Q: What does r²SCAN with HSE06 band edges give for nickel at the vanadium position in triclinic BaV8O21 (space group No. 2) (Wyck. 2i, x/a = 0.46, y/b = 0.18, z/c = 0.08) (remark: further charges may be stable)?
A: The unpaired electrons (charge +3) is 2, the unpaired electrons (charge +2) is 1 and the unpaired electrons (charge -2) is 3.

Q: What does r²SCAN with HSE06 band edges give for a rubidium self-interstitial in monoclinic rubidium bisulfate (space group No. 7) (remark: further charges may be stable)?
A: The unpaired electrons (charge +1) is 0.00 and the unpaired electrons (charge 0) is 1.

Task: estimate the r²SCAN with HSE06 band edges result for chromium at the germanium position in rhombohedral barium hexafluorogermanate (space group No. 166) (remark: Its formation energy is below zero at every Fermi level, so either the crystal takes up this defect in bulk, or a competing phase that would limit it isn't listed).
Answer: unpaired electrons (charge +1) 1, unpaired electrons (charge 0) 2, unpaired electrons (charge -1) 3, unpaired electrons (charge -3) 3 and unpaired electrons (charge -4) 2

Q: What does r²SCAN+rVV10 with HSE06 band edges give for an antimony self-interstitial in tetragonal ordered In0.5Al0.5Sb (space group No. 115) (remark: further charges may be stable)?
A: The unpaired electrons (charge +3) is 0.00, the unpaired electrons (charge +1) is 0.00, the unpaired electrons (charge 0) is 1 and the unpaired electrons (charge -1) is 0.00.